Calculated properties

At the PBEsol+D3 level, ordered Sb₂Se₁.₅Te₀.₅S (Cm) shows an E_mix (ref. Sb₄Se₃Te₃ and Sb₄Se₃S₃, both P-1) of -15.41 meV atom⁻¹.
According to DFT-HSE06, ordered Sb₂Se₁.₅TeS₀.₅ (Cm) (remark: doubtful: it includes the strain energy of another functional's geometry) has an E_mix (ref. Sb₄Se₃Te₃ and Sb₄Se₃S₃, both P-1) of 12.25 meV atom⁻¹.